First-principles data

Within HISS, an In-vacancy complex in diamond cubic Si (space group Fd$\bar{3}$m) (net spin 0 μB at charge +1 and 1 μB at charge 0) (remark: it has rearranged away from the named sites; such values missed their lab check) is found to have a spectral width of the emission at T = 0 K (e⁻ capture, initial q = +1) of 0.07 eV and a PL FWHM (0 K, hole capture, initial charge 0) of 0.08 eV.